DFT results

At the DFT-HSE06 level, Ru on Sn's site in rutile SnO2 in P42/mnm (in its lowest form at each charge) (remark: the supercell may bias an open shell's anisotropy; not checked against measurements) shows a dE_f/dε for biaxial strain in the (001) plane, tension positive, q = 0 of 88 meV/% and a dE_f/dε (uniaxial stress ∥ [100], tensile ε > 0, q = 0) of 18 meV/%. According to DFT-r2SCAN, an Au atom occupying an Al lattice site ($\mathrm{Au_{Al}}$) in alpha-aluminum(III) oxide (global-minimum configuration found for each charge state) (remark: the supercell may bias an open shell's anisotropy; not checked against measurements) has a ∂E^f/∂ε$_{biax}$, (001) plane, tensile ε > 0, q = -1, E$_{F}$ = VBM of -471 meV/%, a strain derivative of the defect formation energy for uniaxial stress along [100] (tensile strain positive), charge state -1, E$_{F}$ at the VBM, minimum over defect orientations of -198 meV/% and a strain coefficient of the formation energy (tension positive) for uniaxial loading along [100] with free lateral relaxation, most positive over orientations, charge -1, Fermi level at E$_{V}$ of -138 meV/%. At the DFT-HSE06 level, a Li–H defect pair ($\mathrm{Li_{Ga}}$–$\mathrm{H_{i}}$) in β-gallium sesquioxide in C2/m (global-minimum configuration found for each charge state) (remark: the supercell may bias an open shell's anisotropy; not checked against measurements) shows a dE_f/dε for biaxial strain in the (001) plane, tension positive, q = 0 of -95 meV/% and a dE_f/dε (uniaxial stress ∥ [100], tensile ε > 0, q = 0) of -64 meV/%. At the DFT-HSE06 level, W on Hf's site next to a vacancy of Zr in HfZrO4 in Pc (an ordered alloy, in its lowest form at each charge) (remark: the supercell may bias an open shell's anisotropy; not checked against measurements) shows a ∂E^f/∂ε$_{biax}$, (001) plane, tensile ε > 0, q = -3, E$_{F}$ = VBM of -55 meV/% and a formation energy strain slope, uniaxial tension ∥ [100], q = -3, E$_{F}$ − E$_{VBM}$ = 0 of 32 meV/%. According to DFT-HSE06, a Mn atom occupying a Ga lattice site ($\mathrm{Mn_{Ga}}$) in indium gallium zinc oxide in P2/m (chemically ordered cations, lowest-energy relaxed structure in each charge state) (remark: the supercell may bias an open shell's anisotropy; not checked against measurements) has a ∂E^f/∂ε$_{biax}$, (001) plane, tensile ε > 0, q = +1, E$_{F}$ = VBM of 32 meV/% and a formation energy strain slope, uniaxial tension ∥ [100], q = +1, E$_{F}$ − E$_{VBM}$ = 0 of 29 meV/%. At the DD-r2SCAN level, a Mg–vacancy defect pair ($\mathrm{Mg_{In}}$–$\mathrm{V_{O}}$) in c-diindium trioxide (global-minimum configuration found for each charge state) (remark: the supercell may bias an open shell's anisotropy; not checked against measurements) shows a minimum dE_f/dε over defect orientations for biaxial tensile strain in the (001) plane, q = +2, E$_{F}$ at the VBM of -21 meV/%, a biaxial strain coefficient of the defect formation energy ((001) plane, tensile positive), highest value over all orientations, charge state +2, Fermi energy at the valence-band edge of 37 meV/%, a strain derivative of the defect formation energy for uniaxial stress along [110] (tensile strain positive), charge state +2, E$_{F}$ at the VBM, minimum over defect orientations of -41 meV/% and a strain coefficient of the formation energy (tension positive) for uniaxial loading along [110] with free lateral relaxation, most positive over orientations, charge +2, Fermi level at E$_{V}$ of 32 meV/%. According to DFT-r2SCAN, C on Si's site in α-quartz SiO2 in P3221 (in its lowest form at each charge) (remark: the supercell may bias an open shell's anisotropy; not checked against measurements) has a ∂E^f/∂ε$_{biax}$, (001) plane, tensile ε > 0, q = +1, E$_{F}$ = VBM of 64 meV/%, a strain derivative of the defect formation energy for uniaxial stress along [100] (tensile strain positive), charge state +1, E$_{F}$ at the VBM, minimum over defect orientations of 4 meV/% and a strain coefficient of the formation energy (tension positive) for uniaxial loading along [100] with free lateral relaxation, most positive over orientations, charge +1, Fermi level at E$_{V}$ of 72 meV/%. At the DFT-r2SCAN level, a Si–vacancy defect pair ($\mathrm{Si_{Hf}}$–$\mathrm{V_{Hf}}$) in baddeleyite-type hafnium(IV) oxide (global-minimum configuration found for each charge state) (remark: the supercell may bias an open shell's anisotropy; not checked against measurements) shows a ∂E^f/∂ε$_{biax}$, (001) plane, tensile ε > 0, q = -3, E$_{F}$ = VBM of -138 meV/% and a formation energy strain slope, uniaxial tension ∥ [100], q = -3, E$_{F}$ − E$_{VBM}$ = 0 of -156 meV/%. According to DD-r2SCAN, a Fe atom occupying a La lattice site ($\mathrm{Fe_{La}}$) in A-type lanthanum sesquioxide (global-minimum configuration found for each charge state) (remark: the supercell may bias an open shell's anisotropy; not checked against measurements) has a ∂E^f/∂ε$_{biax}$, (001) plane, tensile ε > 0, q = +1, E$_{F}$ = VBM of 156 meV/%, a strain derivative of the defect formation energy for uniaxial stress along [100] (tensile strain positive), charge state +1, E$_{F}$ at the VBM, minimum over defect orientations of 1 meV/% and a strain coefficient of the formation energy (tension positive) for uniaxial loading along [100] with free lateral relaxation, most positive over orientations, charge +1, Fermi level at E$_{V}$ of 45 meV/%. According to DFT-r2SCAN, a Pd atom occupying a Si lattice site ($\mathrm{Pd_{Si}}$) in β-trisilicon tetranitride (global-minimum configuration found for each charge state) (remark: the supercell may bias an open shell's anisotropy; not checked against measurements) has a ∂E^f/∂ε$_{biax}$, (001) plane, tensile ε > 0, q = -2, E$_{F}$ = VBM of -250 meV/%, a strain derivative of the defect formation energy for uniaxial stress along [100] (tensile strain positive), charge state -2, E$_{F}$ at the VBM, minimum over defect orientations of -116 meV/% and a strain coefficient of the formation energy (tension positive) for uniaxial loading along [100] with free lateral relaxation, most positive over orientations, charge -2, Fermi level at E$_{V}$ of -10 meV/%. At the DFT-HSE06 level, a Mn atom occupying a Mg lattice site ($\mathrm{Mn_{Mg}}$) in magnesium monoxide in Fm$\bar{3}$m (global-minimum configuration found for each charge state) (remark: the supercell may bias an open shell's anisotropy; not checked against measurements) shows a dE_f/dε for biaxial strain in the (001) plane, tension positive, q = 0 of -52 meV/% and a dE_f/dε (uniaxial stress ∥ [110], tensile ε > 0, q = 0) of -25 meV/%. At the DFT-r2SCAN level, a vacancy of O in monoclinic ZrO2 in P21/c (in its lowest form at each charge) (remark: the supercell may bias an open shell's anisotropy; not checked against measurements) shows a ∂E^f/∂ε$_{biax}$, (001) plane, tensile ε > 0, q = +1, E$_{F}$ = VBM of 41 meV/% and a formation energy strain slope, uniaxial tension ∥ [100], q = +1, E$_{F}$ − E$_{VBM}$ = 0 of 32 meV/%.